compound & symmetry & system & functional & remark & substitution energy [eV] \\
\hline
In2AlAs3 & P63mc & Cd substituting for In (site 1 of 2), 1 in 16 & SevenNet-0 (machine-learned potential) & - & 0.14 \\
trigonal BaGaSnH & P3m1, #156 & substitutional Bi impurity at the Sn site ($\mathrm{Bi_{Sn}}$), site fraction 1/9 & vdW-DF2 & doubtful: it includes the strain energy of another functional's geometry & 0.01 \\